Computed values

- Mg2Sn2As3P (C2): strained cells' stresses (r2SCAN) input longitudinal modulus for the AMSET calculation 91 GPa
- Cu2Al2SeS3 (C2): r2SCAN calculated density 3.88 g cm⁻³, energy relative to the most stable decomposition products 5 meV atom⁻¹, cohesive energy 4.21 eV/atom
- KV3O7 (Pmmn): HSE06 calculated VBM–CBM gap 1.6 eV
- IrVO₅ (C2/c, No. 15): r2SCAN+U magnetization M 0.0 μB/atom
- P₄Se₅ (P2₁, No. 4): DD-RSH-CAM with spin-orbit coupling calculated VBM–CBM gap 2.5 eV
- ErZn₂ (Imma, No. 74), wavelength: 555, thickness: 200: PBEsol, from the optical spectrum Drude plasma energy ħω_p 4.35 eV
- NiTeO₃ (nickel tellurite) (Pnma, No. 62), gap: G0W0, wavelength: 248, period: 100, width: 30, height: 150: Meep, on r2SCAN+U with the gap of VASP's G0W0@r2SCAN polarization extinction ratio (PER) of the wire grid at 248 nm 9.2 dB, WGP transmission T (λ = 248 nm) 70 %
- (101̄1)-oriented ordered Ga₀.₂₅Al₁.₇₅O₃ surface (R3̄, No. 148): r2SCAN surface formation energy 1.8 J m-2
- CaV₂O₆ (calcium metavanadate) (C2/m, No. 12): HSE06 calculated smallest valence-to-conduction band separation at the same k-point 4.52 eV
- Ta₈InC₄ (C2/m, No. 12): r2SCAN lowest principal value of ρ_e-ph at 300 K from the r2SCAN functional 42.47 μΩ-cm
- Cd2BeTe3 (Cmc21), (110) surface: r2SCAN surface formation energy 0.3 J m-2
- (001)-oriented As₂SO₆ surface (P2₁2₁2, No. 18): r2SCAN+rVV10 ionization energy 7.4 eV